First-principles data

Calculations on copper (Cu) with DFT (PBEsol) yield an electron-phonon coupling parameter of 0.119 and an electron mean free path at 300 K of 41.10 nm. In experiments on Cu (Fm-3m), the electron–phonon coupling constant is 0.08 (femtosecond pump-probe reflectivity).